Simulation summary

Compound & Symmetry & System & Method & Remark & Result \\
\hline
Al3Sc & Pm-3m & interstitial P, most stable site, P next to 5 Al and 4 Sc, host Al displaced off the lattice sites, P taken from PH3 with release of H2 & r2SCAN+rVV10 on rescaled r2SCAN geometries & not checked against measurements & solution energy (without zero-point energy) 1.74 eV; solution energy (with zero-point energy from r2SCAN) 1.55 eV \\
amorphous SiO$_2$ with one added Cd atom & - & charge state +1, E$_F$ at midgap, averaged over the lowest-energy site of each cell & r2SCAN+rVV10 on r2SCAN geometries & not checked against measurements; a learned potential made the glass & solution energy (against bulk Cd) 1.57 eV; solution energy (against a free Cd atom) 0.24 eV \\
trinickel aluminide & Pm$\bar{3}$m & B bound to the Al vacancy, 8-fold Ni-coordinated B, relative to the defect-free host, chemical potentials of α-rhombohedral B and pure Al & r2SCAN+rVV10 on rescaled r2SCAN geometries & not checked against measurements; run without spin, though r2SCAN would give the crystal moments & solution energy (without zero-point energy) 2.49 eV \\
NiSi & Pnma & Ag on Si's site & PBEsol on r2SCAN geometries & not checked against measurements & solution energy (against bulk Ag and bulk Si) 1.98 eV \\
titanium nitride & Fm$\bar{3}$m & He bound to the N vacancy, He neighbors: 3 Ti + 3 N, incl. vacancy formation energy, μ(He) from He(g), μ(N) from elemental N & r2SCAN+rVV10 on rescaled r2SCAN geometries & not checked against measurements & solution energy (without zero-point energy) 6.73 eV; solution energy (with zero-point energy from r2SCAN) 6.82 eV \\
hydrogenated amorphous silicon carbonitride (a-SiCN:H, 39 at.% H, Si$_{36}$N$_{22}$C$_{28}$H$_{54}$ cell) & - & one Ar atom, lowest-energy solute site in one amorphous cell, centred 2.86 Å from the nearest atom of the solute-free host, minimum solute–host separation r(Ar–H) = 2.88 Å & rev-vdW-DF2 on r2SCAN+rVV10 geometries & not checked against measurements; the glass is a bond-switching model & solution energy (from the free gas, negative if bound) -0.24 eV \\
an extra Mg atom in amorphous SiOₓ with x = 1.5 & - & charge 0, mean over cells' lowest sites & PBEsol on r2SCAN geometries & not checked against measurements; the glass is a bond-switching model; the glass settled further in some cells & solution energy (against bulk Mg) 0.89 eV; solution energy (against a free Mg atom) -0.82 eV \\
an extra Mo atom in amorphous TaN & - & relaxed from the largest voids, mean over sites & PBEsol on r2SCAN geometries & not checked against measurements; a learned potential made the glass; the glass settled further at some sites & solution energy (against bulk Mo) 0.51 eV \\